| Crystal | Space group | Case | Method | Remark | Result |
|---|---|---|---|---|---|
| Ni2Al3 | P-3m1 | free-standing 0.61 nm diameter [10-10] nanowire, 15 atoms per repeat, as Al9Ni6 | r²SCAN | - | average relaxation-induced bond strain with respect to the ideal as-cut geometry -2.1 %; maximum internuclear distance across the wire 4.9 Å |
| unmodified rhenium (0001) | - | ordered monolayer of the phosphonic acid C12H27O3P (R-PO(OH)2 → RPO3H* + ½ H2, R = dodecyl), 4.36 molecules per nm², 2 per cell | rev-vdW-DF2 | this kind of calculation missed its lab check; such tilts were far too large | average inclination of the tails to the substrate normal 41.5 ° |
| amorphous Si3N4 with 4.3 NH2 and 4.3 NH per nm² | - | C atom (in C11H20O2; bonded to 4 C; C-C 1.52 to 1.54 Å) of reacted 2,2,6,6-tetramethyl-3,5-heptanedione (enol) (inserted into a surface Si-N bond), coverage 0.43 per nm² | PBEsol ΔSCF on r2SCAN+rVV10 geometries | its lab check passed, but had no case like this; one small patch, and a learned potential made the glass; the surface is metastable, as it has a lower form; other products may be lower | E<sub>B</sub>(C 1s) (adsorbate-free surface E<sub>vac</sub> = 0, calibrated to one experimental line) 289.81 eV |
| m-HfO<sub>2</sub> | - | substitutional Co impurity at the Hf site (CoHf), charge -2, 3 unpaired electrons | HSE | - | on-site spring constant k<sub>min</sub> of cobalt in the most compliant direction 6.8 eV/Å²; intermediate principal value of the onsite force-constant tensor Φ<sub>ii</sub> of the cobalt atom 8.6 eV/Å²; on-site force constant of Co along the stiffest direction 10.0 eV/Å² |